Calculated properties

At the LDA level, CsCl-type osmium monosilicide (remark: doubtful) shows an electronic density of states near the Fermi level (within about 0.2 eV) of 0.143 states/eV per atom.
At the HSE06 level, HgTe [P3221] (+0.5% biaxial strain in the (0001) plane) shows a theoretical E_g of 1.21 eV. Experiment gives unstrained HgTe (phase not stated) a band gap of 0.0 eV (zero-gap material).
At the PET-OMat-S (machine-learned potential) level, Al6 Co2 Ni1 [No. 123] (under an applied pressure of 4 GPa) shows a V/N of 14.5 Å³/atom.
At the PET-OMat-S (machine-learned potential) level, Cd2 S2 Se1 Zn1 [No. 156] (shear strain of +6.75% between the [0001] and [11̄00] directions) shows a total energy per atom referenced to zero strain of 6.187 meV atom⁻¹ and a shear stress τ of 1.158 GPa.
According to GFN1-xTB (tight binding), ordered In₀.₅Ga₀.₅As [No. 156] (biaxially strained by +1.6% in the (0001) plane) (remark: without LO-TO splitting) has a maximum zone-center phonon frequency (no LO-TO splitting) of 249 cm⁻¹.
At the PBE+D3(BJ) level, Ag5CuSn6 [P-3m1] (-1.5% biaxial strain in the (0001) plane) shows a V/N of 21.6 Å³/atom.
According to optB88-vdW, hexagonal close-packed tantalum metal has an electronic density of states near the Fermi level (within about 0.2 eV) of 1.315 states/eV per atom.
At the r2SCAN level, ordered NaO₃Br₀.₅Cl₀.₅ [No. 8] shows a theoretical min. direct gap of 4.219 eV.